Crystal	Space group	Theory	Remark	top zone-centre optical mode [cm^-1]
UB2O6	C2/c	r²SCAN+rVV10	without LO-TO splitting	1480
CaPd3In2	P63/mmc	DFT (r2SCAN)	without LO-TO splitting	197
Zn3K2O4	C2/c	DFT (r2SCAN)	without LO-TO splitting	641
Zn3(BO3)(PO4)	Cm	DFT (r2SCAN)	without LO-TO splitting	1306
Sr2PdH4	Pnma	DFT (r2SCAN)	without LO-TO splitting	1483
CuZn2AlSe4	I-42m	DFT (r2SCAN)	without LO-TO splitting	350
SnSbF5	Cc	DFT (r2SCAN)	without LO-TO splitting	611
AgCaTeF	P4/nmm	DFT (r2SCAN)	without LO-TO splitting	279
Cs2Po	Fm-3m	r²SCAN+rVV10	without LO-TO splitting	64
ZrBaNaF7	Pnma	DFT (r2SCAN)	without LO-TO splitting	543
MgFe2SnO6	R3	r²SCAN+U	without LO-TO splitting	654
LaInTe2	Amm2	r²SCAN+rVV10	without LO-TO splitting	164